Simulation summary

Calculations on NaCl (110) (Fm-3m) on top of CaNb2O6 (100) (Pbcn) with r2SCAN+rVV10 with HSE06 band edges yield a valence band offset E_v(NaCl) − E_v(CaNb2O6) of 0.280 eV and a conduction band offset E_c(NaCl) − E_c(CaNb2O6) of 1.68 eV. With r2SCAN+rVV10 with HSE06 band edges, we obtain for SiO2 (001) (P4_12_12) on top of ScNbO4 (010) (P2/c) a valence band offset E_v(SiO2) − E_v(ScNbO4) of -0.358 eV and a conduction band offset E_c(SiO2) − E_c(ScNbO4) of 2.06 eV. Calculations on SrS (100) (Fm-3m) on top of LaSeF (10-10) (P6_3/mmc) with r2SCAN+rVV10 with HSE06 band edges yield a valence band offset E_v(SrS) − E_v(LaSeF) of 0.0245 eV and a conduction band offset E_c(SrS) − E_c(LaSeF) of 0.993 eV. With r2SCAN+rVV10 with HSE06 band edges, we obtain for ZnSiO3 (100) (C2/c) on top of TiO2 (101) (P4_2/mnm) a valence band offset E_v(ZnSiO3) − E_v(TiO2) of -1.41 eV and a conduction band offset E_c(ZnSiO3) − E_c(TiO2) of 0.761 eV. Calculations on MoO3 (100) (Pnma) on top of InN (10-10) (P6_3mc) with r2SCAN+rVV10 with HSE06 band edges yield a valence band offset E_v(MoO3) − E_v(InN) of -2.25 eV and a conduction band offset E_c(MoO3) − E_c(InN) of 0.272 eV. With r2SCAN+rVV10 with HSE06 band edges, we obtain for P4/nmm SrHCl(101) on R3m InGaZnO4(11-20) a valence band offset E_v(SrHCl) − E_v(InGaZnO4) of -0.0305 eV and a conduction band offset E_c(SrHCl) − E_c(InGaZnO4) of 2.02 eV. With r2SCAN+rVV10 with HSE06 band edges, we obtain for MoSe2 (0001) (P6_3/mmc) on top of Se (10-10) (P3_121) a valence band offset E_v(MoSe2) − E_v(Se) of 0.0411 eV and a conduction band offset E_c(MoSe2) − E_c(Se) of -0.133 eV. With r2SCAN+rVV10 with HSE06 band edges, we obtain for CaTiO3 (010) (Pnma) on top of CuScO2 (11-20) (P6_3/mmc) a valence band offset E_v(CaTiO3) − E_v(CuScO2) of -1.57 eV and a conduction band offset E_c(CaTiO3) − E_c(CuScO2) of -1.30 eV.